DFT results

| Crystal | Space group | System | Method | Remark | Result |
|---|---|---|---|---|---|
| trigonal Cd$_2$Zn$_4$S$_3$Se$_3$ | P3m1 | neutral Zn self-interstitial (Zn$_{i}$), calculated in a cell of 48 atoms | HSE | doubtful | net spin magnetization integrated over the cell 0.000 μ_B |
| Ba2AgAuSb2 | P-6m2 | Sn substituting for Sb (next to 3 Ag), 1 in 8 | r²SCAN | - | energy of substitution 1.2 eV |
| (001)-oriented tetragonal Ni$_5$Cu$_4$ surface | I4/mmm | 7.0 Å thick | HSE | doubtful: the cells may be in different spin or electronic states, so their differences needn't come from the stated change | N(E) within ~0.2 eV of E$_F$ 0.220 states/eV per atom; DOS spin polarization near E$_F$ 15.88 %; highest spin magnetic moment among all atomic sites 0.970 μ_B |
| (110)-oriented tetragonal WRu$_3$CoSi$_5$ surface | P4mm | 6.2 Å thick | r2SCAN+rVV10 | - | calculated bandgap 0.0 eV |
| alpha-tantalum hemicarbide | P$\bar{3}$m1 | Ta-site In (In$_{Ta}$), 1-in-18 replacement | AM05 | doubtful: it includes the strain energy of another functional's geometry | energy of substitution 3.4 eV |
| (001)-oriented monoclinic Sr$_3$Rh$_4$Zn$_2$ surface | C2/m | 8.3 Å thick | rev-vdW-DF2 | - | calculated bandgap 0.0 eV |
| Ta3NbC2N2 | P-6m2 | - | HISS | - | N(E) within ~0.4 eV of E$_F$ 0.414 states/eV per atom |
| (101)-oriented tetragonal Pt$_4$PdAu surface | P4/mmm | 10.8 Å thick | PET-MAD-S 1.6 (machine-learned potential) | - | specific surface energy 1.6 J m⁻² |
| (110)-oriented orthorhombic Y$_3$Pt$_2$Si$_3$ surface | Cmcm | 7.8 Å thick | r²SCAN | - | specific surface energy 1.8 J m⁻² |
| stannite copper zinc germanium selenide | - | Cu-site Na (Na$_{Cu}$), 1-in-8 replacement | r²SCAN | - | energy of substitution -1.0 eV |
| hexagonal Sc$_6$Sb$_2$P | P$\bar{6}$2m | neutral Sc self-interstitial (Sc$_{i}$), calculated in a cell of 27 atoms | r²SCAN | - | largest host-atom relaxation distance 0.713 Å |
| (001)-oriented inverse perovskite Ba$_3$SiO surface | - | 11.1 Å thick | PET-OMat-S (machine-learned potential) | - | specific surface energy 0.3 J m⁻² |
| NbRhPt3 | - | (001) film, about 8 Å thick ({110} on the underlying tetragonal axes), with V for the outermost Nb | GGA-PBEsol | - | WF 5.2 eV |
| ScInGaN3 | Cc | neutral In vacancy, 36-atom cell, from the pure elements | GGA-PBEsol | - | energy of formation 6.4 eV |
| (001)-oriented tetragonal Ca$_4$FeO$_5$ surface | I4/m | 9.4 Å thick | HISS | doubtful: this k-mesh is coarse for a metal | IP 4.2 eV |
| (100)-oriented tetragonal ScRhPtSn surface | I$\bar{4}$m2 | 6.3 Å thick | r2SCAN+D3(BJ) | - | N(E) within ~0.2 eV of E$_F$ 0.592 states/eV per atom |